Computed values

r2SCAN meta-GGA gives EuCa<sub>2</sub>P<sub>2</sub> (space group P-3m1) an energy of formation of -1.33 eV per atom.